Simulation summary

La4SbSeS2 (space group P2/m); r²SCAN+rVV10; mean Bader basin volume (La): 23.4 Å³; mean Bader basin volume (Sb): 40.9 Å³; mean Bader basin volume (Se): 33.7 Å³; mean Bader basin volume (S): 29.0 Å³
tetragonal TlCeCu2F8 (space group I422); r²SCAN+U; mean Bader basin volume (Tl): 27.5 Å³; mean Bader basin volume (Ce): 16.5 Å³; mean Bader basin volume (Cu): 11.8 Å³; mean Bader basin volume (F): 14.4 Å³
Ni2IrZn6 (space group P-3m1); DFT (r2SCAN); mean Bader basin volume (Ni): 12.5 Å³; mean Bader basin volume (Ir): 18.7 Å³; mean Bader basin volume (Zn): 12.0 Å³
C12H12NaO12Y (space group C2221); r²SCAN+rVV10; mean Bader basin volume (Na): 8.7 Å³; mean Bader basin volume (Y): 11.9 Å³; mean Bader basin volume (H): 4.0 Å³; mean Bader basin volume (C): 8.4 Å³; mean Bader basin volume (O): 16.5 Å³
monoclinic KSr2AcTe4 (space group P2/m); r²SCAN+rVV10; mean Bader basin volume (K): 20.9 Å³; mean Bader basin volume (Sr): 20.9 Å³; mean Bader basin volume (Ac): 28.1 Å³; mean Bader basin volume (Te): 53.8 Å³
monoclinic C20H12N6O2 (space group P21/c); r²SCAN+rVV10; mean Bader basin volume (C): 9.9 Å³; mean Bader basin volume (H): 6.3 Å³; mean Bader basin volume (O): 14.2 Å³; mean Bader basin volume (N): 15.3 Å³
CoAlW2O8 (space group P-1); r²SCAN+U; mean Bader basin volume (Co): 8.9 Å³; mean Bader basin volume (Al): 3.3 Å³; mean Bader basin volume (W): 9.2 Å³; mean Bader basin volume (O): 11.9 Å³
triclinic PdC10N2H8Br2Cl2 (space group P-1); r²SCAN+rVV10; mean Bader basin volume (N): 11.9 Å³; mean Bader basin volume (H): 6.1 Å³; mean Bader basin volume (Pd): 18.7 Å³; mean Bader basin volume (C): 10.4 Å³; mean Bader basin volume (Br): 34.7 Å³; mean Bader basin volume (Cl): 31.0 Å³
orthorhombic Ir2CoSi (space group Cmcm); DFT (r2SCAN); mean Bader basin volume (Ir): 17.1 Å³; mean Bader basin volume (Co): 9.9 Å³; mean Bader basin volume (Si): 7.8 Å³
orthorhombic Li2ZrWN4 (space group Pmn21); DFT (r2SCAN); mean Bader basin volume (Li): 3.1 Å³; mean Bader basin volume (Zr): 11.9 Å³; mean Bader basin volume (W): 11.4 Å³; mean Bader basin volume (N): 16.8 Å³
monoclinic Ba4Pd2PtO10 (space group P21/c); DFT (r2SCAN); mean Bader basin volume (Ba): 23.3 Å³; mean Bader basin volume (Pd): 11.1 Å³; mean Bader basin volume (Pt): 12.2 Å³; mean Bader basin volume (O): 13.2 Å³
Ga3Sn5 (space group P4/mmm); DFT (r2SCAN); mean Bader basin volume (Ga): 21.0 Å³; mean Bader basin volume (Sn): 25.9 Å³